Simulation summary

[HSE06 + Boltzmann transport with a constant relaxation time] orthorhombic PtSi [Pnma], r²SCAN geometry, b < a < c setting (remark: the same calculation in r2SCAN missed its lab check on Hall coefficients for a constant mean free path; the lattice has imaginary phonons at 295 K in one or more functionals; the mean Hall coefficient's sign depends on the scattering that is assumed): ordinary weak-field Hall coefficient at 295 K (negative if electron-like) (field along a) = 2.10 ×10⁻¹⁰ m³/C, ordinary weak-field Hall coefficient at 295 K (negative if electron-like) (field along b) = -3.90 ×10⁻¹⁰ m³/C, ordinary weak-field Hall coefficient at 295 K (negative if electron-like) (field along c) = 2.57 ×10⁻¹⁰ m³/C, ordinary weak-field Hall coefficient at 295 K (negative if electron-like) (averaged over directions) = 0.255 ×10⁻¹⁰ m³/C
[rev-vdW-DF2] W_5 cluster on the clean MgO(100) surface, most favorable adsorption geometry found, cluster unreacted with the surface (remark: the same calculation in r2SCAN+rVV10 missed its lab check): binding energy per atom against isolated adatoms (positive if bound) = 3.68 eV, energy to detach one atom as an isolated adatom = 5.22 eV, energy per atom relative to the bulk metal = 3.38 eV, binding energy per atom against free atoms (positive if bound) = 5.35 eV, energy to split into adsorbed clusters of 3 and 2 atoms = 5.78 eV
[r2SCAN+rVV10] clean Ru(0001), reaction RuCpEt(CO)2 → Ru(C5H5)Et(CO)* + CO* (RuCpEt(CO)2 = dicarbonyl(cyclopentadienyl)(ethyl)ruthenium) at a full inhibitor layer of aniline (bound by aniline → C6H6N* + ½ H2; 1.9 per nm²), less one molecule per cell,, slab cell with a surface area of 1.57 nm²: Bader charge of the reacting C atom at the transition state = 0.71 e
[r2SCAN with HSE06 band edges] monoclinic HfO2, interstitial W (W_i) (remark: a lower state may be missing; a further charge may be stable): highest stable charge = 6 e, lowest stable charge = 0.00 e
[DFT (PBEsol)] Ruddlesden-Popper Sr3Ti2O7 with 2 La for Sr and 2 Sc for Ti in 2 formula units, lowest arrangement found, stress-free, space group P-1 (remark: not checked against measurements): lowest zone-center optical phonon (24-atom cell, no LO-TO splitting) = 65 cm-1, highest zone-center optical phonon (24-atom cell, no LO-TO splitting) = 769 cm-1
[RPBE + harmonic transition-state theory on rescaled rev-vdW-DF2 geometries and vibrations] O ingress at the Al-terminated (110) face of Al3Ti, O coverage 10.0 nm⁻² (7 per cell), least strongly bound atom, lowest-energy subsurface site at depth ≤ 2.15 Å → lowest-energy site at depth 2.15–5 Å, others stay on the surface (remark: not checked against measurements; the layer reconstructs the surface, and other reconstructions may be lower; metastable, as a structure with another adatom moved lies lower; rough, as the saddle is mainly a motion of other atoms): log10 of the rate constant in s⁻¹ (200 °C) = -2.0, log10 of the rate constant in s⁻¹ (300 °C) = 0.7, log10 of the rate constant in s⁻¹ (400 °C) = 2.5
[DD-RSH-CAM] rutile SnO2 [P4_2/mnm], interstitial Ru (Ru_i) (remark: a lower state may be missing; less sure for a partly filled d or f shell; the host's gap may be too wide; this method missed its lab check): transition level above valence band (+4/+3) = 1.61 eV, transition level below conduction band (+4/+3) = 2.53 eV, transition level above valence band (+3/+2) = 2.78 eV, transition level below conduction band (+3/+2) = 1.36 eV
[HSE06 ΔSCF on r2SCAN geometries] In-Ga-O in the amorphous phase (In:Ga at. ratio 1:5), Ga atom (with a share of the trapped electrons; neighbours O at 1.84, 1.87 and 1.93 Å; nearest metal Ga at 2.43 Å; 4.58 Å from the defect) at an O vacancy holding one H (charge -1; as H on metal; the missing O was bonded to 3 Ga; nearest metals Ga at 1.9 Å, Ga at 2.0 Å, Ga at 2.6 Å, Ga at 3.2 Å and Ga at 3.4 Å) (remark: not checked against measurements; a learned potential made the glass; metals trap two of the electrons, and in HSE06 such forms are almost never as stable as charge +1; without the cell's charged background, about 0.2 eV higher per unit of positive charge): core-level Ga 2p binding-energy shift (relative to its element's mean in the defect-free film) = -0.34 eV
[transition-state theory on HSE06-D3(BJ)//r2SCAN+rVV10] hydroxylated monoclinic ZrO2(-111), with 4.5 bridging OH per nm², tricarbonyl(trimethylenemethane)ruthenium adsorbed, 1.33 nm² cell, gas at 10 Pa (remark: not checked against measurements): log10 of the equilibrium fractional coverage by the intact molecule, ignoring reactions (250 °C) = -5.8
[PBE0-D3(BJ)//ωB97X-D3(BJ)] gas-phase DEA channel ZrF(NH2) + e⁻ → ZrF + NH2⁻ (remark: not checked against measurements; a ground state's spin is unsure): thermochemical threshold energy at 0 K = 3.91 eV
[hybrid DFT (HSE06)] wurtzite GaN, interstitial H complexed with Ga-site Fe (H_i–Fe_Ga), charge +1, spin 5/2, about C3v symmetry, nucleus: Ga with 4 N at 1.94 to 1.95 Å, 3.32 Å from the atom with the most spin, mean of 6 alike: quadrupole coupling eQVzz/h of ⁶⁹Ga = 4.39 MHz, field-gradient asymmetry η = 0.78, net spin on the atom (in its Voronoi cell) = 0.011 electrons, net s spin on the atom (in its PAW sphere) = 0.002 electrons, net p spin on the atom (in its PAW sphere) = 0.006 electrons, net d spin on the atom (in its PAW sphere) = 0.004 electrons
[DFT (r2SCAN)] In-Zn-O in the amorphous phase (In:Zn at. ratio 5:1), O atom (neighbours In at 2.08 Å (which has 4 O), In at 2.12 Å (6 O), Zn at 2.24 Å (5 O), In at 2.25 Å (6 O); 2.97 Å from the defect) at an O vacancy (charge +1; the missing O was bonded to 3 In; nearest metals In at 1.8 Å, In at 2.0 Å, In at 2.2 Å, In at 3.6 Å and In at 3.6 Å) (remark: not checked against measurements; a learned potential made the glass; this form is never the stable one in HSE06): isotropic ¹⁷O hyperfine coupling = -22.9 MHz, principal ¹⁷O hyperfine value (smallest in size) = -11.7 MHz, principal ¹⁷O hyperfine value (middle in size) = -11.9 MHz, principal ¹⁷O hyperfine value (largest in size) = -45.1 MHz
[ωB97M-V//r2SCAN+rVV10] a-Si3N4 surface bearing 4.3 NH2 groups and 4.3 NH groups per nm², reaction [C5H7O2]* + Hf(NO3)4 → NO3* + [C5H7O2]Hf(NO3)3 at a full inhibitor layer of acetylacetone (enol) (bound by Hacac + NH2* → C5H7O2* + NH3; 3.4 per nm²), less one molecule per cell,, slab cell with a surface area of 1.16 nm² (remark: not checked against measurements; from a constrained structure, not a true saddle; its edge-sharing tetrahedra may be unusually reactive; one patch of a glass that a learned potential made; the slab has a lower form): transition-state energy (relative to the separated reactants) = 0.95 eV, activation barrier (from the adsorbed state) = 2.62 eV
[PBEsol (partly with r2SCAN force constants) + T-matrix and Boltzmann transport] zinc-blende AlAs, As-site Cl (Cl_As), q = +2, n_def = 1 × 10²⁰ cm⁻³, no scattering by free carriers (remark: the same calculation in r2SCAN missed its lab check on dopants that give free carriers; the defect's scattering is probably a little low; rough, as an atom is too loosely held to be harmonic): mean phonon-defect scattering rate from the force-constant change alone (0.5 THz) = 300 ns⁻¹, mean phonon-defect scattering rate from the force-constant change alone (1 THz) = 220 ns⁻¹, mean phonon-defect scattering rate from the force-constant change alone (1.5 THz) = 11 ns⁻¹, mean phonon-defect scattering rate from the force-constant change alone (2 THz) = 39 ns⁻¹, mean phonon-defect scattering rate from the force-constant change alone (3 THz) = 42 ns⁻¹, mean phonon-defect scattering rate from the force-constant change alone (4 THz) = 33 ns⁻¹
[DFT (PBEsol)] wurtzite GaN with Li on 2.08% of the cation sites and Si on 4.17% of the cation sites, stress-free, one quasi-random Ga45Si2LiN48 cell (remark: not checked against measurements): electromechanical coupling kt² = 1.5 %
[rev-vdW-DF2//r2SCAN+rVV10] initially bare InP(110) surface at HCl coverage of 8.2 nm⁻², removal of one surface atom as PCl3(g), A = 1.47 nm² per surface cell (remark: not checked against measurements; a rebuilt layer, which a real surface needn't reach; an upper bound): removal energy (at the easiest site found, with any ligands taken from the surface) = 3.50 eV